{"formula": "slab model of the orthorhombic Pca21 HfO₂ (111) surface (free-standing, 10 cation layers)", "case": "spontaneous polarization along c, positive termination takes up 1 OH⁻ and negative termination 1 H⁺, both per 45 Å²", "xc": "PBEsol on r²SCAN+rVV10 geometries", "remark": "not checked against measurements", "E_surf (mean of both faces, relative to the crystal and free H2O at 0 K) [J/m^2]": 1.00, "ΔE vs. bulk m-phase (P21/c) and free H₂O at 0 K [meV per cation]": 200.0, "total energy of the corresponding bulk phase relative to the bulk m-phase (P21/c) [meV per cation]": 60.0, "energy of reaction of the pristine film with H₂O, per charge pair formed on its faces (negative if exothermic) [eV]": -3.400}